Relaxed structures from a DFT study of these cases:
- a 2-atom In cluster on bare β-Mo2N(001)
- a single In adatom on bare β-Mo2N(001)
- a 3-atom In cluster on bare β-Mo2N(001)
- a 4-atom In cluster on bare β-Mo2N(001)
- a 5-atom In cluster on bare β-Mo2N(001)
- a 6-atom In cluster on bare β-Mo2N(001)

They can include metastable forms and reference structures, such as a clean host or a free molecule. Learned potentials proposed many of the starting structures, and made any amorphous part.

A slab (In4Mo64N32), relaxed in RPBE with the first 48 atoms held:
100
Lattice="12.0144 0 0 0 12.0144 0 0 0 24.9" pbc="T T F"
Mo 3.004 0 2
Mo 9.011 0 2
Mo 0 3.004 2
Mo 6.007 3.004 2
Mo 3.004 6.007 2
Mo 9.011 6.007 2
Mo 0 9.011 2
Mo 6.007 9.011 2
N 4.505 1.502 2.11
N 10.513 1.502 2.11
N 1.502 4.505 2.11
N 7.509 4.505 2.11
N 4.505 7.509 2.11
N 10.513 7.509 2.11
N 1.502 10.513 2.11
N 7.509 10.513 2.11
Mo 0 0 2.221
Mo 6.007 0 2.221
Mo 3.004 3.004 2.221
Mo 9.011 3.004 2.221
Mo 0 6.007 2.221
Mo 6.007 6.007 2.221
Mo 3.004 9.011 2.221
Mo 9.011 9.011 2.221
Mo 1.502 1.502 3.975
Mo 7.509 1.502 3.975
Mo 4.505 4.505 3.975
Mo 10.513 4.505 3.975
Mo 1.502 7.509 3.975
Mo 7.509 7.509 3.975
Mo 4.505 10.513 3.975
Mo 10.513 10.513 3.975
N 3.004 0 4.085
N 9.011 0 4.085
N 0 3.004 4.085
N 6.007 3.004 4.085
N 3.004 6.007 4.085
N 9.011 6.007 4.085
N 0 9.011 4.085
N 6.007 9.011 4.085
Mo 4.505 1.502 4.196
Mo 10.513 1.502 4.196
Mo 1.502 4.505 4.196
Mo 7.509 4.505 4.196
Mo 4.505 7.509 4.196
Mo 10.513 7.509 4.196
Mo 1.502 10.513 4.196
Mo 7.509 10.513 4.196
N 1.502 1.502 6.114
N 7.502 1.498 6.129
N 4.511 4.504 6.118
N 10.516 4.514 6.13
N 1.502 7.513 6.105
N 7.511 7.51 6.115
Mo 3.007 9.012 6.15
N 4.504 10.513 6.098
N 10.515 10.51 6.105
Mo 11.999 0.011 6.222
Mo 2.998 2.992 6.243
Mo 9.004 3.009 6.246
Mo 6.03 6.009 6.241
Mo 9.017 9.009 6.226
Mo 3.02 0.029 6.34
Mo 9.008 0 6.348
Mo 0.014 6.036 6.264
Mo 2.99 5.985 6.342
Mo 6.025 9.021 6.346
Mo 11.992 8.989 6.347
Mo 5.983 11.999 6.251
Mo 0.001 3.016 6.351
Mo 6.006 3.004 6.353
Mo 9.015 6.006 6.351
Mo 4.475 1.485 8.122
Mo 7.547 1.524 8.132
Mo 10.492 1.521 8.052
Mo 1.502 4.501 8.067
Mo 4.496 4.523 8.121
Mo 7.512 4.495 8.059
Mo 10.496 4.484 8.135
Mo 4.522 7.504 8.092
Mo 10.533 7.531 8.122
Mo 1.498 10.527 8.09
Mo 7.491 10.484 8.117
Mo 1.535 1.49 8.16
Mo 1.444 7.442 8.173
Mo 7.464 7.504 8.158
N 3.003 9 8.213
Mo 10.54 10.508 8.155
Mo 4.56 10.565 8.168
N 6.058 0.064 8.416
N 11.956 0.076 8.372
N 2.997 3.048 8.428
N 6.025 5.945 8.447
N 9.012 9.002 8.358
N 9.007 3.019 8.506
N 11.986 5.939 8.465
In 2.951 11.953 10.25
In 6.073 9.021 10.296
In 12.004 9.09 10.275
In 3.034 8.548 10.706

A slab (In4Mo64N32, net moment 0.1 μB), relaxed in r2SCAN+rVV10 with the first 48 atoms held:
100
Lattice="12.0144 0 0 0 12.0144 0 0 0 24.9" pbc="T T F"
Mo 3.004 0 2
Mo 9.011 0 2
Mo 0 3.004 2
Mo 6.007 3.004 2
Mo 3.004 6.007 2
Mo 9.011 6.007 2
Mo 0 9.011 2
Mo 6.007 9.011 2
N 4.505 1.502 2.11
N 10.513 1.502 2.11
N 1.502 4.505 2.11
N 7.509 4.505 2.11
N 4.505 7.509 2.11
N 10.513 7.509 2.11
N 1.502 10.513 2.11
N 7.509 10.513 2.11
Mo 0 0 2.221
Mo 6.007 0 2.221
Mo 3.004 3.004 2.221
Mo 9.011 3.004 2.221
Mo 0 6.007 2.221
Mo 6.007 6.007 2.221
Mo 3.004 9.011 2.221
Mo 9.011 9.011 2.221
Mo 1.502 1.502 3.975
Mo 7.509 1.502 3.975
Mo 4.505 4.505 3.975
Mo 10.513 4.505 3.975
Mo 1.502 7.509 3.975
Mo 7.509 7.509 3.975
Mo 4.505 10.513 3.975
Mo 10.513 10.513 3.975
N 3.004 0 4.085
N 9.011 0 4.085
N 0 3.004 4.085
N 6.007 3.004 4.085
N 3.004 6.007 4.085
N 9.011 6.007 4.085
N 0 9.011 4.085
N 6.007 9.011 4.085
Mo 4.505 1.502 4.196
Mo 10.513 1.502 4.196
Mo 1.502 4.505 4.196
Mo 7.509 4.505 4.196
Mo 4.505 7.509 4.196
Mo 10.513 7.509 4.196
Mo 1.502 10.513 4.196
Mo 7.509 10.513 4.196
Mo 0.002 12.012 5.996
N 1.496 1.491 6.073
N 7.497 1.5 6.071
N 4.503 4.489 6.079
N 10.511 4.513 6.071
N 1.498 7.513 6.063
N 7.523 7.508 6.079
Mo 3.014 8.999 6.11
N 4.498 10.513 6.064
N 10.52 10.515 6.072
Mo 2.996 2.971 6.192
Mo 9.002 3.011 6.172
Mo 0.005 6.033 6.178
Mo 6.019 5.995 6.175
Mo 9.043 9.018 6.191
Mo 5.98 12.01 6.177
Mo 3.035 0.033 6.295
Mo 0.001 3.01 6.286
Mo 6.033 3.024 6.301
Mo 3.005 5.998 6.29
Mo 8.989 5.98 6.301
Mo 6.015 9.007 6.29
Mo 11.979 8.977 6.295
Mo 9.002 12.011 6.286
N 12.008 0.005 8.021
Mo 4.49 1.471 8.035
Mo 10.522 1.493 7.989
Mo 1.496 4.515 7.958
Mo 7.506 4.507 7.974
Mo 4.512 7.501 7.952
Mo 10.543 7.524 8.035
Mo 1.509 10.503 8.008
Mo 7.497 10.516 7.958
Mo 7.558 1.505 8.051
Mo 1.589 1.605 8.097
Mo 10.51 4.457 8.051
Mo 4.503 4.554 8.059
Mo 1.464 7.49 8.08
Mo 7.461 7.51 8.059
Mo 10.411 10.426 8.095
Mo 4.525 10.551 8.079
N 3.067 8.947 8.203
N 6.066 0.012 8.331
N 12.002 5.949 8.331
N 8.99 3.024 8.37
N 3.051 3.091 8.358
N 6.018 5.996 8.385
N 8.923 8.964 8.357
In 3.004 0.011 10.052
In 12.002 9.009 10.052
In 11.72 0.294 10.361
In 1.628 10.386 11.908

A slab (In4Mo64N32), relaxed in RPBE with the first 48 atoms held:
100
Lattice="12.0144 0 0 0 12.0144 0 0 0 24.9" pbc="T T F"
Mo 3.004 0 2
Mo 9.011 0 2
Mo 0 3.004 2
Mo 6.007 3.004 2
Mo 3.004 6.007 2
Mo 9.011 6.007 2
Mo 0 9.011 2
Mo 6.007 9.011 2
N 4.505 1.502 2.11
N 10.513 1.502 2.11
N 1.502 4.505 2.11
N 7.509 4.505 2.11
N 4.505 7.509 2.11
N 10.513 7.509 2.11
N 1.502 10.513 2.11
N 7.509 10.513 2.11
Mo 0 0 2.221
Mo 6.007 0 2.221
Mo 3.004 3.004 2.221
Mo 9.011 3.004 2.221
Mo 0 6.007 2.221
Mo 6.007 6.007 2.221
Mo 3.004 9.011 2.221
Mo 9.011 9.011 2.221
Mo 1.502 1.502 3.975
Mo 7.509 1.502 3.975
Mo 4.505 4.505 3.975
Mo 10.513 4.505 3.975
Mo 1.502 7.509 3.975
Mo 7.509 7.509 3.975
Mo 4.505 10.513 3.975
Mo 10.513 10.513 3.975
N 3.004 0 4.085
N 9.011 0 4.085
N 0 3.004 4.085
N 6.007 3.004 4.085
N 3.004 6.007 4.085
N 9.011 6.007 4.085
N 0 9.011 4.085
N 6.007 9.011 4.085
Mo 4.505 1.502 4.196
Mo 10.513 1.502 4.196
Mo 1.502 4.505 4.196
Mo 7.509 4.505 4.196
Mo 4.505 7.509 4.196
Mo 10.513 7.509 4.196
Mo 1.502 10.513 4.196
Mo 7.509 10.513 4.196
N 1.505 1.496 6.116
N 7.502 1.501 6.12
N 4.505 4.495 6.13
N 10.513 4.512 6.12
N 1.5 7.515 6.122
N 7.519 7.51 6.13
N 4.5 10.514 6.122
N 10.518 10.51 6.116
Mo 0.002 12.013 6.138
Mo 9.005 3.009 6.238
Mo 0.005 6.027 6.246
Mo 6.015 6 6.244
Mo 3.011 9.003 6.231
Mo 5.987 12.01 6.246
Mo 0.002 3.013 6.338
Mo 2.998 2.975 6.258
Mo 3.006 5.997 6.347
Mo 6.018 9.008 6.347
Mo 9.04 9.017 6.257
Mo 9.002 12.013 6.337
Mo 3.021 0.014 6.352
Mo 6.025 3.018 6.351
Mo 8.996 5.99 6.35
Mo 12 8.994 6.352
Mo 4.488 1.473 8.123
Mo 7.541 1.507 8.124
Mo 10.507 1.507 8.092
Mo 1.499 4.51 8.055
Mo 4.509 4.534 8.135
Mo 7.508 4.507 8.068
Mo 10.508 4.474 8.124
Mo 4.52 7.494 8.057
Mo 7.481 7.505 8.135
Mo 10.542 7.526 8.123
Mo 1.508 10.507 8.133
Mo 7.505 10.515 8.055
N 12.002 0.012 8.2
Mo 1.56 1.572 8.164
Mo 1.482 7.5 8.158
Mo 4.514 10.533 8.159
Mo 10.443 10.454 8.164
N 6.057 0.004 8.434
N 12.01 5.957 8.434
N 3.068 8.947 8.377
N 8.987 3.028 8.473
N 3.035 3.067 8.458
N 6.02 5.994 8.492
N 8.948 8.98 8.458
In 3.005 0.007 10.258
In 12.007 9.01 10.259
In 11.588 0.427 10.621
In 1.483 10.532 12.322

A slab (In5Mo64N32), relaxed in PBEsol with the first 48 atoms held:
101
Lattice="12.0144 0 0 0 12.0144 0 0 0 24.9" pbc="T T F"
Mo 3.004 0 2
Mo 9.011 0 2
Mo 0 3.004 2
Mo 6.007 3.004 2
Mo 3.004 6.007 2
Mo 9.011 6.007 2
Mo 0 9.011 2
Mo 6.007 9.011 2
N 4.505 1.502 2.11
N 10.513 1.502 2.11
N 1.502 4.505 2.11
N 7.509 4.505 2.11
N 4.505 7.509 2.11
N 10.513 7.509 2.11
N 1.502 10.513 2.11
N 7.509 10.513 2.11
Mo 0 0 2.221
Mo 6.007 0 2.221
Mo 3.004 3.004 2.221
Mo 9.011 3.004 2.221
Mo 0 6.007 2.221
Mo 6.007 6.007 2.221
Mo 3.004 9.011 2.221
Mo 9.011 9.011 2.221
Mo 1.502 1.502 3.975
Mo 7.509 1.502 3.975
Mo 4.505 4.505 3.975
Mo 10.513 4.505 3.975
Mo 1.502 7.509 3.975
Mo 7.509 7.509 3.975
Mo 4.505 10.513 3.975
Mo 10.513 10.513 3.975
N 3.004 0 4.085
N 9.011 0 4.085
N 0 3.004 4.085
N 6.007 3.004 4.085
N 3.004 6.007 4.085
N 9.011 6.007 4.085
N 0 9.011 4.085
N 6.007 9.011 4.085
Mo 4.505 1.502 4.196
Mo 10.513 1.502 4.196
Mo 1.502 4.505 4.196
Mo 7.509 4.505 4.196
Mo 4.505 7.509 4.196
Mo 10.513 7.509 4.196
Mo 1.502 10.513 4.196
Mo 7.509 10.513 4.196
N 1.503 1.499 6.042
N 4.505 4.508 6.042
N 1.507 7.514 6.05
N 7.507 7.51 6.042
Mo 3.004 9.011 5.989
N 4.501 10.508 6.05
N 10.515 10.512 6.042
Mo 11.999 0.015 6.138
N 7.503 1.496 6.059
Mo 3.004 3.003 6.117
N 10.518 4.511 6.059
Mo 6.023 5.992 6.138
Mo 9.011 9.011 6.117
Mo 9.011 3.004 6.152
Mo 0.019 6.025 6.168
Mo 5.989 11.996 6.168
Mo 3.029 0.034 6.253
Mo 0.002 3.007 6.26
Mo 6.005 2.999 6.26
Mo 2.978 5.973 6.253
Mo 9.015 6.009 6.26
Mo 6.041 9.036 6.252
Mo 11.981 8.985 6.253
Mo 9.007 12.012 6.26
Mo 10.485 1.53 7.933
Mo 7.537 4.477 7.933
Mo 1.492 1.467 8.046
Mo 4.472 1.497 7.996
Mo 7.536 1.528 8.023
Mo 1.535 4.509 7.996
Mo 4.515 4.539 8.046
Mo 10.486 4.478 8.023
Mo 4.5 7.514 7.96
Mo 7.474 7.499 8.045
Mo 10.517 7.542 7.996
N 3.004 9.01 8.008
Mo 1.508 10.507 7.961
Mo 7.505 10.479 7.996
Mo 10.547 10.522 8.045
Mo 1.401 7.408 8.077
Mo 4.606 10.613 8.077
N 11.939 0.075 8.245
N 3.004 3.003 8.201
N 6.083 5.932 8.245
N 9.011 9.01 8.201
N 6.084 0.076 8.29
N 11.938 5.93 8.29
N 9.011 3.003 8.358
In 2.962 0.017 9.987
In 3.045 5.989 9.986
In 6.025 8.969 9.986
In 11.996 9.052 9.986
In 3.003 9.01 10.505

A slab (In5Mo64N32), relaxed in PBEsol with the first 48 atoms held:
101
Lattice="12.0144 0 0 0 12.0144 0 0 0 24.9" pbc="T T F"
Mo 3.004 0 2
Mo 9.011 0 2
Mo 0 3.004 2
Mo 6.007 3.004 2
Mo 3.004 6.007 2
Mo 9.011 6.007 2
Mo 0 9.011 2
Mo 6.007 9.011 2
N 4.505 1.502 2.11
N 10.513 1.502 2.11
N 1.502 4.505 2.11
N 7.509 4.505 2.11
N 4.505 7.509 2.11
N 10.513 7.509 2.11
N 1.502 10.513 2.11
N 7.509 10.513 2.11
Mo 0 0 2.221
Mo 6.007 0 2.221
Mo 3.004 3.004 2.221
Mo 9.011 3.004 2.221
Mo 0 6.007 2.221
Mo 6.007 6.007 2.221
Mo 3.004 9.011 2.221
Mo 9.011 9.011 2.221
Mo 1.502 1.502 3.975
Mo 7.509 1.502 3.975
Mo 4.505 4.505 3.975
Mo 10.513 4.505 3.975
Mo 1.502 7.509 3.975
Mo 7.509 7.509 3.975
Mo 4.505 10.513 3.975
Mo 10.513 10.513 3.975
N 3.004 0 4.085
N 9.011 0 4.085
N 0 3.004 4.085
N 6.007 3.004 4.085
N 3.004 6.007 4.085
N 9.011 6.007 4.085
N 0 9.011 4.085
N 6.007 9.011 4.085
Mo 4.505 1.502 4.196
Mo 10.513 1.502 4.196
Mo 1.502 4.505 4.196
Mo 7.509 4.505 4.196
Mo 4.505 7.509 4.196
Mo 10.513 7.509 4.196
Mo 1.502 10.513 4.196
Mo 7.509 10.513 4.196
N 7.511 7.508 6.046
Mo 3.003 9.018 6.027
N 4.504 10.511 6.042
N 10.519 10.507 6.05
Mo 12.003 0.009 6.141
N 1.504 1.499 6.057
N 7.504 1.5 6.058
Mo 3.001 2.992 6.149
N 4.51 4.503 6.051
N 10.517 4.512 6.058
Mo 6.03 6.005 6.148
N 1.506 7.515 6.051
Mo 9.014 9.006 6.128
Mo 9.006 3.006 6.152
Mo 0.011 6.035 6.166
Mo 5.986 12.004 6.152
Mo 3.019 0.029 6.254
Mo 9.012 0.005 6.261
Mo 6.022 3.025 6.262
Mo 12.008 3.009 6.263
Mo 2.99 5.989 6.256
Mo 8.995 5.987 6.258
Mo 6.029 9.025 6.254
Mo 11.993 8.985 6.26
Mo 10.493 1.517 7.94
Mo 1.504 4.496 7.943
Mo 4.466 1.492 8
Mo 7.541 1.521 8.023
Mo 4.49 4.522 8.015
Mo 7.514 4.49 7.951
Mo 10.497 4.489 8.024
Mo 4.505 7.508 7.971
Mo 7.471 7.507 8.05
Mo 10.532 7.538 7.999
N 3.004 9.011 8.043
Mo 1.504 10.515 7.998
Mo 7.494 10.478 7.989
Mo 10.532 10.521 8.042
Mo 1.52 1.495 8.05
Mo 1.418 7.414 8.07
Mo 4.584 10.602 8.062
N 11.958 0.067 8.244
N 9.012 9.001 8.217
N 6.066 0.075 8.265
N 2.993 3.047 8.282
N 9.01 3.015 8.341
N 6.03 5.943 8.281
N 11.979 5.925 8.314
In 6.017 9.012 9.991
In 11.966 8.988 10.033
In 3.048 12.012 10.028
In 3.067 8.426 10.422
In 1.434 10.583 11.861

A slab (In5Mo64N32, net moment 0.5 μB), relaxed in r2SCAN+rVV10 with the first 48 atoms held:
101
Lattice="12.0144 0 0 0 12.0144 0 0 0 24.9" pbc="T T F"
Mo 3.004 0 2
Mo 9.011 0 2
Mo 0 3.004 2
Mo 6.007 3.004 2
Mo 3.004 6.007 2
Mo 9.011 6.007 2
Mo 0 9.011 2
Mo 6.007 9.011 2
N 4.505 1.502 2.11
N 10.513 1.502 2.11
N 1.502 4.505 2.11
N 7.509 4.505 2.11
N 4.505 7.509 2.11
N 10.513 7.509 2.11
N 1.502 10.513 2.11
N 7.509 10.513 2.11
Mo 0 0 2.221
Mo 6.007 0 2.221
Mo 3.004 3.004 2.221
Mo 9.011 3.004 2.221
Mo 0 6.007 2.221
Mo 6.007 6.007 2.221
Mo 3.004 9.011 2.221
Mo 9.011 9.011 2.221
Mo 1.502 1.502 3.975
Mo 7.509 1.502 3.975
Mo 4.505 4.505 3.975
Mo 10.513 4.505 3.975
Mo 1.502 7.509 3.975
Mo 7.509 7.509 3.975
Mo 4.505 10.513 3.975
Mo 10.513 10.513 3.975
N 3.004 0 4.085
N 9.011 0 4.085
N 0 3.004 4.085
N 6.007 3.004 4.085
N 3.004 6.007 4.085
N 9.011 6.007 4.085
N 0 9.011 4.085
N 6.007 9.011 4.085
Mo 4.505 1.502 4.196
Mo 10.513 1.502 4.196
Mo 1.502 4.505 4.196
Mo 7.509 4.505 4.196
Mo 4.505 7.509 4.196
Mo 10.513 7.509 4.196
Mo 1.502 10.513 4.196
Mo 7.509 10.513 4.196
Mo 3.002 9.01 5.936
N 1.499 1.499 6.056
N 7.498 1.49 6.075
Mo 3.003 3.003 6.113
N 4.506 4.506 6.056
N 10.521 4.514 6.076
N 1.514 7.521 6.08
N 7.506 7.505 6.056
Mo 9.01 9.01 6.113
N 4.49 10.497 6.082
N 10.513 10.513 6.056
Mo 11.994 0.02 6.157
Mo 9.011 3.004 6.168
Mo 0.023 6.03 6.197
Mo 6.027 5.987 6.157
Mo 5.984 11.991 6.196
Mo 3.039 0.042 6.287
Mo 0 3.006 6.292
Mo 6.006 3 6.291
Mo 2.967 5.963 6.287
Mo 9.014 6.007 6.292
Mo 6.049 9.046 6.287
Mo 11.97 8.973 6.287
Mo 9.007 12.013 6.291
Mo 10.482 1.531 7.95
Mo 7.539 4.474 7.95
Mo 4.462 1.502 8.021
Mo 1.546 4.504 8.022
Mo 4.481 7.533 7.975
Mo 10.512 7.553 8.021
N 3.003 9.01 7.981
Mo 1.526 10.488 7.976
Mo 7.509 10.469 8.021
Mo 1.488 1.445 8.076
Mo 7.54 1.533 8.052
Mo 10.481 4.474 8.053
Mo 4.519 4.561 8.076
Mo 1.372 7.379 8.122
Mo 7.452 7.494 8.076
Mo 10.569 10.526 8.076
Mo 4.636 10.643 8.123
N 3.004 3.003 8.208
N 9.011 9.01 8.208
N 6.107 0.1 8.34
N 11.936 0.077 8.284
N 6.084 5.929 8.284
N 11.914 5.907 8.341
N 9.011 3.003 8.407
In 3.058 5.99 10.05
In 2.95 0.016 10.05
In 6.024 8.957 10.05
In 11.998 9.064 10.05
In 3.005 9.011 10.46

A slab (In5Mo64N32), relaxed in RPBE with the first 48 atoms held:
101
Lattice="12.0144 0 0 0 12.0144 0 0 0 24.9" pbc="T T F"
Mo 3.004 0 2
Mo 9.011 0 2
Mo 0 3.004 2
Mo 6.007 3.004 2
Mo 3.004 6.007 2
Mo 9.011 6.007 2
Mo 0 9.011 2
Mo 6.007 9.011 2
N 4.505 1.502 2.11
N 10.513 1.502 2.11
N 1.502 4.505 2.11
N 7.509 4.505 2.11
N 4.505 7.509 2.11
N 10.513 7.509 2.11
N 1.502 10.513 2.11
N 7.509 10.513 2.11
Mo 0 0 2.221
Mo 6.007 0 2.221
Mo 3.004 3.004 2.221
Mo 9.011 3.004 2.221
Mo 0 6.007 2.221
Mo 6.007 6.007 2.221
Mo 3.004 9.011 2.221
Mo 9.011 9.011 2.221
Mo 1.502 1.502 3.975
Mo 7.509 1.502 3.975
Mo 4.505 4.505 3.975
Mo 10.513 4.505 3.975
Mo 1.502 7.509 3.975
Mo 7.509 7.509 3.975
Mo 4.505 10.513 3.975
Mo 10.513 10.513 3.975
N 3.004 0 4.085
N 9.011 0 4.085
N 0 3.004 4.085
N 6.007 3.004 4.085
N 3.004 6.007 4.085
N 9.011 6.007 4.085
N 0 9.011 4.085
N 6.007 9.011 4.085
Mo 4.505 1.502 4.196
Mo 10.513 1.502 4.196
Mo 1.502 4.505 4.196
Mo 7.509 4.505 4.196
Mo 4.505 7.509 4.196
Mo 10.513 7.509 4.196
Mo 1.502 10.513 4.196
Mo 7.509 10.513 4.196
N 1.502 1.499 6.108
N 7.503 1.496 6.126
N 4.506 4.508 6.108
N 10.518 4.511 6.126
N 1.502 7.509 6.093
N 7.506 7.509 6.108
Mo 3.004 9.011 6.118
N 4.505 10.513 6.093
N 10.515 10.513 6.108
Mo 12.004 0.011 6.234
Mo 3.004 3.003 6.218
Mo 9.011 3.004 6.244
Mo 6.018 5.997 6.234
Mo 9.011 9.011 6.218
Mo 3.023 0.029 6.339
Mo 0.004 3.012 6.349
Mo 6.004 2.995 6.349
Mo 0.022 6.029 6.257
Mo 2.984 5.978 6.34
Mo 9.019 6.011 6.349
Mo 6.036 9.03 6.339
Mo 11.986 8.992 6.339
Mo 5.985 11.993 6.257
Mo 9.003 12.011 6.349
Mo 4.479 1.487 8.119
Mo 7.532 1.525 8.129
Mo 10.491 1.524 8.051
Mo 1.528 4.52 8.119
Mo 7.531 4.484 8.051
Mo 10.49 4.483 8.129
Mo 4.5 7.515 8.084
Mo 10.528 7.535 8.119
Mo 1.508 10.506 8.083
Mo 7.494 10.487 8.118
Mo 1.503 1.469 8.152
Mo 4.504 4.538 8.151
Mo 1.452 7.459 8.174
Mo 7.476 7.511 8.151
N 3.004 9.011 8.177
Mo 10.545 10.511 8.151
Mo 4.555 10.562 8.174
N 6.061 0.053 8.43
N 11.951 0.063 8.399
N 3.004 3.004 8.353
N 6.07 5.944 8.399
N 11.961 5.954 8.431
N 9.011 9.011 8.353
N 9.011 3.004 8.51
In 2.961 0.027 10.272
In 3.047 5.978 10.273
In 6.036 8.967 10.273
In 11.985 9.054 10.273
In 3.003 9.009 11.008

A slab (In5Mo64N32, net moment 0.2 μB), relaxed in r2SCAN+rVV10 with the first 48 atoms held:
101
Lattice="12.0144 0 0 0 12.0144 0 0 0 24.9" pbc="T T F"
Mo 3.004 0 2
Mo 9.011 0 2
Mo 0 3.004 2
Mo 6.007 3.004 2
Mo 3.004 6.007 2
Mo 9.011 6.007 2
Mo 0 9.011 2
Mo 6.007 9.011 2
N 4.505 1.502 2.11
N 10.513 1.502 2.11
N 1.502 4.505 2.11
N 7.509 4.505 2.11
N 4.505 7.509 2.11
N 10.513 7.509 2.11
N 1.502 10.513 2.11
N 7.509 10.513 2.11
Mo 0 0 2.221
Mo 6.007 0 2.221
Mo 3.004 3.004 2.221
Mo 9.011 3.004 2.221
Mo 0 6.007 2.221
Mo 6.007 6.007 2.221
Mo 3.004 9.011 2.221
Mo 9.011 9.011 2.221
Mo 1.502 1.502 3.975
Mo 7.509 1.502 3.975
Mo 4.505 4.505 3.975
Mo 10.513 4.505 3.975
Mo 1.502 7.509 3.975
Mo 7.509 7.509 3.975
Mo 4.505 10.513 3.975
Mo 10.513 10.513 3.975
N 3.004 0 4.085
N 9.011 0 4.085
N 0 3.004 4.085
N 6.007 3.004 4.085
N 3.004 6.007 4.085
N 9.011 6.007 4.085
N 0 9.011 4.085
N 6.007 9.011 4.085
Mo 4.505 1.502 4.196
Mo 10.513 1.502 4.196
Mo 1.502 4.505 4.196
Mo 7.509 4.505 4.196
Mo 4.505 7.509 4.196
Mo 10.513 7.509 4.196
Mo 1.502 10.513 4.196
Mo 7.509 10.513 4.196
Mo 3.002 9.017 5.998
N 1.499 1.498 6.072
N 7.499 1.496 6.076
N 4.509 4.501 6.065
N 10.518 4.515 6.075
N 1.511 7.52 6.071
N 7.512 7.506 6.059
Mo 9.016 9.005 6.13
N 4.496 10.505 6.062
N 10.516 10.507 6.062
Mo 11.998 0.009 6.156
Mo 3.002 2.989 6.165
Mo 9.006 3.007 6.171
Mo 0.014 6.04 6.191
Mo 6.037 6.003 6.165
Mo 5.979 11.999 6.177
Mo 3.026 0.038 6.286
Mo 9.013 0.008 6.292
Mo 6.024 3.028 6.293
Mo 12.004 3.007 6.295
Mo 2.982 5.983 6.285
Mo 8.992 5.983 6.291
Mo 6.035 9.032 6.285
Mo 11.983 8.974 6.292
Mo 4.462 1.493 8.03
Mo 10.495 1.518 7.958
Mo 1.504 4.492 7.961
Mo 4.482 4.535 8.043
Mo 7.513 4.489 7.971
Mo 4.497 7.518 7.986
Mo 10.531 7.546 8.027
N 3.003 9.012 8.029
Mo 1.516 10.507 8.021
Mo 7.496 10.467 8.015
Mo 1.53 1.489 8.08
Mo 7.549 1.524 8.054
Mo 10.489 4.481 8.055
Mo 1.389 7.39 8.104
Mo 7.447 7.505 8.08
Mo 10.546 10.522 8.071
Mo 4.613 10.63 8.099
N 9.011 8.997 8.23
N 6.087 0.095 8.313
N 11.958 0.075 8.274
N 2.995 3.051 8.322
N 6.025 5.937 8.323
N 9.008 3.016 8.393
N 11.96 5.902 8.365
In 5.998 9.008 10.048
In 11.97 8.991 10.087
In 3.051 11.998 10.077
In 3.05 8.382 10.419
In 1.464 10.558 11.912

A slab (In5Mo64N32), relaxed in RPBE with the first 48 atoms held:
101
Lattice="12.0144 0 0 0 12.0144 0 0 0 24.9" pbc="T T F"
Mo 3.004 0 2
Mo 9.011 0 2
Mo 0 3.004 2
Mo 6.007 3.004 2
Mo 3.004 6.007 2
Mo 9.011 6.007 2
Mo 0 9.011 2
Mo 6.007 9.011 2
N 4.505 1.502 2.11
N 10.513 1.502 2.11
N 1.502 4.505 2.11
N 7.509 4.505 2.11
N 4.505 7.509 2.11
N 10.513 7.509 2.11
N 1.502 10.513 2.11
N 7.509 10.513 2.11
Mo 0 0 2.221
Mo 6.007 0 2.221
Mo 3.004 3.004 2.221
Mo 9.011 3.004 2.221
Mo 0 6.007 2.221
Mo 6.007 6.007 2.221
Mo 3.004 9.011 2.221
Mo 9.011 9.011 2.221
Mo 1.502 1.502 3.975
Mo 7.509 1.502 3.975
Mo 4.505 4.505 3.975
Mo 10.513 4.505 3.975
Mo 1.502 7.509 3.975
Mo 7.509 7.509 3.975
Mo 4.505 10.513 3.975
Mo 10.513 10.513 3.975
N 3.004 0 4.085
N 9.011 0 4.085
N 0 3.004 4.085
N 6.007 3.004 4.085
N 3.004 6.007 4.085
N 9.011 6.007 4.085
N 0 9.011 4.085
N 6.007 9.011 4.085
Mo 4.505 1.502 4.196
Mo 10.513 1.502 4.196
Mo 1.502 4.505 4.196
Mo 7.509 4.505 4.196
Mo 4.505 7.509 4.196
Mo 10.513 7.509 4.196
Mo 1.502 10.513 4.196
Mo 7.509 10.513 4.196
N 1.503 1.498 6.128
N 7.502 1.498 6.126
N 4.508 4.503 6.117
N 10.518 4.514 6.126
N 1.506 7.516 6.11
N 7.51 7.51 6.112
Mo 3.003 9.02 6.149
N 4.503 10.514 6.1
N 10.518 10.509 6.115
Mo 12.009 0.004 6.241
Mo 2.998 2.991 6.244
Mo 9.008 3.006 6.242
Mo 6.028 6.009 6.238
Mo 9.015 9.007 6.223
Mo 5.981 12.001 6.245
Mo 3.013 0.021 6.345
Mo 9.01 0.006 6.345
Mo 6.02 3.02 6.345
Mo 12.012 3.014 6.35
Mo 0.015 6.036 6.258
Mo 2.99 5.987 6.339
Mo 9 5.991 6.344
Mo 6.027 9.022 6.337
Mo 11.999 8.995 6.346
Mo 4.471 1.487 8.122
Mo 7.543 1.523 8.128
Mo 10.495 1.516 8.057
Mo 1.502 4.499 8.063
Mo 4.494 4.52 8.119
Mo 7.513 4.494 8.066
Mo 10.495 4.489 8.13
Mo 4.511 7.502 8.094
Mo 10.534 7.535 8.119
Mo 1.499 10.514 8.138
Mo 7.492 10.484 8.106
Mo 10.526 10.517 8.146
Mo 1.529 1.497 8.159
Mo 1.428 7.431 8.175
Mo 7.471 7.513 8.153
N 3.006 9.005 8.209
Mo 4.572 10.577 8.167
N 6.062 0.069 8.41
N 11.96 0.067 8.401
N 2.998 3.05 8.437
N 6.03 5.947 8.435
N 9.011 9.002 8.364
N 9.01 3.016 8.498
N 11.98 5.931 8.462
In 6.046 9.023 10.281
In 11.941 8.994 10.294
In 3.052 11.983 10.271
In 3.071 8.218 10.674
In 1.518 10.485 12.303
